Calculated properties

tungsten carbide W2C [P-31m], Pd impurity, rich limits set by the pure elements or spontaneous vacancies, ignoring other compounds by RPBE on r²SCAN geometries (remark: the same calculation in r2SCAN missed its lab check) → activation energy for W-vacancy-mediated diffusion at equilibrium under W-rich conditions, referenced to the most stable site 4.11 eV, activation energy for W-vacancy-mediated diffusion at equilibrium under C-rich conditions, referenced to the most stable site 4.06 eV